Computed values

Calculations on B1 zirconium nitride (+6.75% shear deformation between [001] and [110]) with rVV10 yield a minimum optical phonon frequency ω_min at the Γ point (imaginary modes negative) of 457.5 cm^-1.